formula	symmetry	method	number of electrons in occupied 3d states per Cu atom	normalized first moment of the occupied Cu 3d projected density of states about E_F [eV]	number of electrons in occupied 3d states per Zn atom	normalized first moment of the occupied Zn 3d projected density of states about E_F [eV]	number of electrons in occupied 3p states per Al atom	normalized first moment of the occupied Al 3p projected density of states about E_F [eV]
MgCu4ZnAl2	P4/mmm	r2SCAN meta-GGA	9.8	-3.90	10	-8.01	3.2	-3.80